| Compound | Space group | System | Method | Volume [Å³ per atom] |
|---|---|---|---|---|
| NbV₄Rh | No. 216 | uniaxial strain ∥ [001]: -3% | DFT-LDA | 13.4 |